r2SCAN+rVV10 predicts that Ba7ZrB6O18 (space group R-3, no. 148) has a formation energy of -3.14 eV/atom. r2SCAN+rVV10 predicts that Cd2HgTe3 (space group Cmc2_1, no. 36) has a formation energy of -0.39 eV/atom. r2SCAN gives PtIr3Sb4 (space group P6_3/mmc, no. 194) a formation energy of -0.28 eV/atom. r2SCAN+rVV10 predicts that BeZn6HgTe8 (space group P-42m, no. 111) has a formation energy of -0.47 eV/atom. PBEsol predicts that OsHfBa2O6 (space group Fm-3m, no. 225) has a formation energy of -2.63 eV/atom. r2SCAN predicts that CuGeAsTe (space group C2/m, no. 12) has a formation energy of -0.06 eV/atom. PBEsol gives Cu5La4Sr6Ba10O10N10 (space group Immm, no. 71) a formation energy of -1.58 eV/atom. r2SCAN+rVV10 predicts that Nb2PS2 (space group P6_3/mmc, no. 194) has a formation energy of -1.18 eV/atom. r2SCAN predicts that CuAl3TeS4 (space group P1) has a formation energy of -0.96 eV/atom. r2SCAN+rVV10 predicts that SnPbSr2Te4 (space group R-3m, no. 166) has a formation energy of -1.17 eV/atom. r2SCANh predicts that Cu16CdGa15Se16S15At (space group P1) has a formation energy of -0.66 eV/atom. r2SCANh predicts that Cu11MnSiO16P3 (space group P1, no. 1) has a formation energy of -1.43 eV/atom. r2SCAN+rVV10 gives InScSe2 (space group R-3m, no. 166) a formation energy of -1.36 eV/atom. r2SCAN+rVV10 gives Sc7Pb2N6 (space group P6_3/mmc, no. 194) a formation energy of -1.83 eV/atom. r2SCAN+U predicts that Cu2Ni4(TeO6)(TeO3)2 (space group P-1) has a formation energy of -1.11 eV/atom. r2SCAN+rVV10 gives Cs6AgI5 (space group P-3m1) a formation energy of -1.47 eV/atom. r2SCAN gives Hf2Pt2Cu2InAl (space group P-4m2) a formation energy of -0.71 eV/atom. r2SCAN predicts that SnHfO4 (space group P2/m, no. 10) has a formation energy of -2.81 eV/atom. r2SCANh predicts that AuCdMgI5 (space group C2/m, no. 12) has a formation energy of -0.76 eV/atom. r2SCAN+rVV10 predicts that Th2Mg3Bi3 (space group P63/mcm) has a formation energy of -0.30 eV/atom. r2SCAN gives Zr4C3H2 (space group R-3m, no. 166) a formation energy of -0.96 eV/atom. r2SCAN gives Pt5CoHf2 (space group Amm2, no. 38) a formation energy of -1.00 eV/atom. r2SCAN gives SnZr2O2 (space group I4/mmm, no. 139) a formation energy of -2.35 eV/atom. r2SCAN predicts that In3Rh5 (space group Cmmm, no. 65) has a formation energy of -0.32 eV/atom. r2SCAN+rVV10 predicts that InSiSe3 (space group R-3, no. 148) has a formation energy of -0.61 eV/atom. r2SCAN predicts that Zr2Hf6N (space group Fm-3m, no. 225) has a formation energy of -0.39 eV/atom. r2SCAN+rVV10 gives Hf4CsON5 (space group R-3m, no. 166) a formation energy of -2.02 eV/atom. r2SCAN predicts that W4O11Te2 (space group I4/mmm, no. 139) has a formation energy of -1.93 eV/atom. r2SCAN predicts that Ti2HfCr3In2Tl4Se16 (space group C2, no. 5) has a formation energy of -0.89 eV/atom. r2SCAN predicts that In2P3N7 (space group C2, no. 5) has a formation energy of -0.36 eV/atom. r2SCAN predicts that ZrSi2 (space group Cmcm) has a formation energy of -0.66 eV/atom. In the lab, ZrSi2 (Cmcm) shows a formation enthalpy of -159.5 kJ/mol, or -0.551 eV/atom (orthorhombic). r2SCAN predicts that Rh17Nb4Te4 (space group C222, no. 21) has a formation energy of -0.49 eV/atom.